Calculated properties

compound  space group  case  method  remark  result
amorphous SiO2 with an amorphous Al2O3 overlayer  -  Al atom (bonded to 4 O at 1.71 to 1.86 Å; 2.8 Å from the defect's centre; 0.7 Å into the amorphous Al2O3 from the interface) at an O vacancy (charge +2; 0.5 Å into the amorphous Al2O3 from the interface) in a stack  r²SCAN ΔSCF on HSE06 geometries  atoms' shifts narrowly missed their lab check; one small model of the interface; includes a wider rearrangement of the stack; the frozen core made Al's shifts 12% off in test molecules  Al 2p binding energy shift relative to the average inside the defect-free amorphous Al2O3 1.28 eV
Al2O3 (amorphous) on Ga2O3(-201) (β phase)  -  Al atom (bonded to 5 O at 1.77 to 1.91 Å; 1.7 Å from the defect's centre; 4.1 Å into the amorphous Al2O3 from the interface) at an O vacancy (charge +2; 2.6 Å into the amorphous Al2O3 from the interface) in a stack  HSE06 ΔSCF  atoms' shifts narrowly missed their lab check; one small model of the interface; the glass has partly ordered; includes a wider rearrangement of the stack; the frozen core made Al's shifts 12% off in test molecules  ΔEB(Al 2p) relative to the same atom in the defect-free system 1.18 eV
sinoite (Si2N2O)  -  C_N–Al_Si pair, charge 0, atom: Al with 1 O at 1.69 Å, 2 N at 1.81 to 1.83 Å and 1 C at 1.96 Å, part of the defect  r²SCAN ΔSCF  such values missed their lab check, which had only other elements; less sure, as charge may have moved towards the hole  ΔEB(Al 2p) relative to Al_Si (q = -1) 0.55 eV; core-hole screening contribution to the Al 2p binding-energy shift with respect to substitutional Al_Si with charge -1 -0.19 eV
Al2O3-on-Al0.25Ga0.75N heterostructure with (0001) substrate orientation  -  Al atom (bonded to 1 O at 1.77 Å, 1 F at 1.79 Å and 2 N at 1.86 to 1.89 Å; bonded to the added F; 0.6 Å into the Al0.25Ga0.75N from the interface at the Ga face (0001) of Al0.25Ga0.75N) at an N vacancy with added F (charge 0; 0.6 Å into the Al0.25Ga0.75N from the interface at the Ga face (0001) of Al0.25Ga0.75N) in a stack  PBEsol ΔSCF on HSE06 geometries  atoms' shifts narrowly missed their lab check; one small model of the interface; the glass has partly ordered; the frozen core made Al's shifts 12% off in test molecules  ΔEB(Al 2p) relative to the same atom in the defect-free system 0.68 eV; initial-state contribution to the Al 2p core-level shift relative to the same atom without the defect 0.58 eV; ΔEB^final(Al 2p), screening term only, vs. the same atom without the defect 0.10 eV
Al2O3 on (001) silicon  -  Al atom (bonded to 4 O at 1.72 to 1.90 Å; 3.2 Å from the defect's centre; 5.9 Å into the amorphous Al2O3 from the other interface) at an O vacancy (charge +2; 6.7 Å into the amorphous Al2O3 from the interface) in a stack  r²SCAN ΔSCF on HSE06 geometries  atoms' shifts narrowly missed their lab check; one small model of the interface; includes a wider rearrangement of the stack; atoms move off their sites; a final state kept from drawing electrons into an empty level; the frozen core made Al's shifts 12% off in test molecules  Al 2p binding energy shift relative to the average inside the defect-free amorphous Al2O3 0.85 eV
amorphous InGaZnO4 with an amorphous Al2O3 overlayer  -  Al atom (bonded to 1 F at 1.76 Å and 4 O at 1.78 to 2.03 Å; bonded to the added F; 0.7 Å into the amorphous Al2O3 from the interface) at an O vacancy with added H and F (charge +2; 0.6 Å into the amorphous InGaZnO4 from the interface) in a stack  HSE06 ΔSCF  atoms' shifts narrowly missed their lab check; one small model of the interface; includes a wider rearrangement of the stack; an unsure alignment; the frozen core made Al's shifts 12% off in test molecules  ΔEB(Al 2p) relative to the same atom in the defect-free system 1.12 eV
sandwich of non-crystalline Al2O3 between TaN(001) slabs (oxygen content raised by 4.8 atoms per nm²)  -  Al atom (bonded to 4 O at 1.74 to 1.84 Å; 2.0 Å from the defect's centre; 4.0 Å into the amorphous Al2O3 from the electrode's outer plane) at an O vacancy (2.0 Å into the amorphous Al2O3 from the electrode's outer plane) in a stack  PBEsol ΔSCF on r²SCAN geometries  atoms' shifts narrowly missed their lab check; one small model of the interface; the stack has a lower, rebuilt form; includes a wider rearrangement of the stack; the frozen core made Al's shifts 12% off in test molecules  ΔEB(Al 2p) relative to the same atom in the defect-free system -0.16 eV; initial-state contribution to the Al 2p core-level shift relative to the same atom without the defect -0.26 eV; ΔEB^final(Al 2p), screening term only, vs. the same atom without the defect 0.10 eV
ordered Hf0.5Zr0.5O2  Pc  F_O–Al_Zr pair, polar orthorhombic phase, Hf and Zr in alternate (001) planes, charge -2, on the O site with 2 Zr at 2.04 to 2.16 Å and 1 Hf at 2.13 Å, atom: Al with 5 O at 1.90 to 1.99 Å and 1 F at 1.92 Å, part of the defect  r²SCAN ΔSCF  such values missed their lab check, which had only other elements  ΔEB(Al 2p) relative to Al_Hf (q = -1) 0.04 eV; initial-state contribution to the Al 2p core-level shift relative to substitutional Al on the Hf site in charge state -1 -0.02 eV; core-hole screening contribution to the Al 2p binding-energy shift with respect to substitutional Al_Hf with charge -1 0.06 eV
rutile GeO2  P42/mnm  Al on Ge's site next to Sb on Ge's site, charge 0, atom: Al with 6 O at 1.85 to 1.92 Å, part of the defect  r²SCAN ΔSCF  such values missed their lab check, which had only other elements  ΔEB(Al 2p) relative to Al_Ge (q = -1) 0.39 eV; initial-state contribution to the Al 2p core-level shift relative to substitutional Al on the Ge site in charge state -1 0.39 eV; core-hole screening contribution to the Al 2p binding-energy shift with respect to substitutional Al_Ge with charge -1 0.00 eV
alpha-Al2O3  -  Hf_Al–F_O pair, charge -2, atom: Al with 1 F at 1.82 Å and 5 O at 1.96 to 2.10 Å, 1.8 Å from the defect  PBEsol ΔSCF on r²SCAN geometries  such values missed their lab check, which had only other elements  Al 2p core-level shift relative to the perfect crystal -1.84 eV
amorphous Al2O3 with an amorphous HfO2 overlayer  -  Al atom (bonded to 5 O at 1.81 to 2.00 Å; 2.7 Å from the defect's centre; 0.2 Å into the amorphous Al2O3 from the interface) at an O vacancy (charge +2; 0.5 Å into the amorphous HfO2 from the interface) in a stack  r²SCAN ΔSCF on HSE06 geometries  atoms' shifts narrowly missed their lab check; one small model of the interface; includes a wider rearrangement of the stack; atoms move off their sites; the frozen core made Al's shifts 12% off in test molecules  Al 2p binding energy shift relative to the average inside the defect-free amorphous Al2O3 0.74 eV
rhombohedral LaAlO3  -  Cu_Al, charge -2, atom: Al with 6 O at 1.80 to 1.93 Å, 3.9 Å from the defect  HSE06 ΔSCF on r²SCAN geometries  such values missed their lab check, which had only other elements  Al 2p core-level shift relative to the perfect crystal -0.51 eV
pseudomorphic Al0.25Ga0.75N/GaN(0001)  -  Al atom (bonded to 3 N at 1.81 Å; 2.4 Å from the defect's centre; 3.4 Å into the Al0.25Ga0.75N from the interface at the N face (000-1) of GaN) at an N vacancy (charge +3; 4.1 Å into the Al0.25Ga0.75N from the interface at the N face (000-1) of GaN) in a stack  PBEsol ΔSCF on HSE06 geometries  atoms' shifts narrowly missed their lab check; one small model of the interface; the alloy is an ordered stand-in; a final state kept from drawing electrons into an empty level; the frozen core made Al's shifts 12% off in test molecules  EB(Al 2p) − ⟨EB⟩(Al 2p inside defect-free Al0.25Ga0.75N) 1.57 eV; initial-state (IS) core-level shift ΔEIS of Al 2p, with the mean binding energy inside the defect-free Al0.25Ga0.75N taken as zero 1.67 eV; screening contribution to the Al 2p core-level shift, referenced to the average inside the Al0.25Ga0.75N without the defect -0.10 eV
α-Ge  -  S_Ge–Al_Ge pair, at the measured lattice, charge +1, atom: Al with 1 S at 2.44 Å and 3 Ge at 2.45 to 2.46 Å, part of the defect  HSE06 ΔSCF on r²SCAN geometries  such values missed their lab check, which had only other elements; one k-point can split like atoms by about 0.3 eV  ΔEB(Al 2p) relative to Al_Ge (q = -1) 1.29 eV
Al2O3/In0.5Ga0.5As(001) with the substrate ending in a cation plane  -  Al atom (bonded to 4 O at 1.75 to 1.80 Å; 2.0 Å from the defect's centre; 3.4 Å into the amorphous Al2O3 from the interface) at an O vacancy (charge +2; 1.7 Å into the amorphous Al2O3 from the interface) in a stack  r²SCAN ΔSCF on HSE06 geometries  atoms' shifts narrowly missed their lab check; one small model of the interface; the alloy is an ordered stand-in; the frozen core made Al's shifts 12% off in test molecules  Al 2p binding energy shift relative to the average inside the defect-free amorphous Al2O3 1.02 eV
Al2O3 layer on the 4H-SiC(0001) surface  -  Al atom (bonded to 3 O at 1.81 to 1.90 Å, 1 C at 2.01 Å and 1 F at 2.15 Å; bonded to the added F; 1.0 Å into the amorphous Al2O3 from the interface at the C face (000-1) of 4H-SiC) at a C dangling bond (backed by three Si) with added F (charge 0; 0.4 Å into the 4H-SiC from the interface at the C face (000-1) of 4H-SiC) in a stack  r²SCAN ΔSCF on HSE06 geometries  atoms' shifts narrowly missed their lab check; one small model of the interface; includes a wider rearrangement of the stack; the frozen core made Al's shifts 12% off in test molecules  Al 2p binding energy shift relative to the average inside the defect-free amorphous Al2O3 -0.07 eV
Al0.25Ga0.75N/Si3N4 heterostructure formed on the polar surfaces of Al0.25Ga0.75N  -  Al atom (bonded to 3 N at 1.85 to 1.89 Å; 2.0 Å from the defect's centre; 5.8 Å into the Al0.25Ga0.75N from the interface at the metal face (0001) of Al0.25Ga0.75N) at an N vacancy (charge +1; 5.8 Å into the Al0.25Ga0.75N from the interface at the N face (000-1) of Al0.25Ga0.75N) in a stack  PBEsol ΔSCF on HSE06 geometries  atoms' shifts narrowly missed their lab check; one small model of the interface; the frozen core made Al's shifts 12% off in test molecules  ΔEB(Al 2p) relative to the same atom in the defect-free system 0.58 eV; initial-state contribution to the Al 2p core-level shift relative to the same atom without the defect 0.95 eV; ΔEB^final(Al 2p), screening term only, vs. the same atom without the defect -0.37 eV
wurtzite AlN  -  N_i–Zr_Al pair, charge 0, atom: Al with 5 N at 1.90 to 1.93 Å, 1.9 Å from the defect  PBEsol ΔSCF on r²SCAN geometries  such values missed their lab check, which had only other elements  Al 2p core-level shift relative to the perfect crystal -0.18 eV
Ti3AlC(001)/m-HfO2(001)/Ti3AlC(001) MIM structure  -  added Al atom (bonded to 1 O at 1.82 Å, 1 C at 2.07 Å and 2 Al at 2.74 to 2.78 Å; in the electrode's outer plane) at Al on Ti's site (in the electrode's outer plane) in a stack  r²SCAN ΔSCF  atoms' shifts narrowly missed their lab check; one small model of the interface; the stack's own moments are left out; the frozen core made Al's shifts 12% off in test molecules  Al 2p BE shift vs. the mean BE inside the defect-free electrode 1.28 eV
monoclinic HfO2  P21/c  Al on Hf's site next to interstitial Cu, charge 0, atom: Al with 5 O at 1.79 to 2.04 Å and 1 Cu at 2.42 Å, part of the defect  r²SCAN ΔSCF  such values missed their lab check, which had only other elements  ΔEB(Al 2p) relative to Al_Hf (q = -1) -0.04 eV; initial-state contribution to the Al 2p core-level shift relative to substitutional Al on the Hf site in charge state -1 0.06 eV; core-hole screening contribution to the Al 2p binding-energy shift with respect to substitutional Al_Hf with charge -1 -0.10 eV